Calculated properties

Task: estimate the r2SCAN result for a neutral O_i center in SnGaNi in F-43m (24-site supercell, all Δμ = 0 relative to the elemental phases).
Answer: formation enthalpy 1.48 eV

Task: estimate the r2SCAN result for a neutral Rh vacancy in ScRhZn4 in F-43m (24-atom cell, from the pure elements) (remark: doubtful).
Answer: formation enthalpy 3.63 eV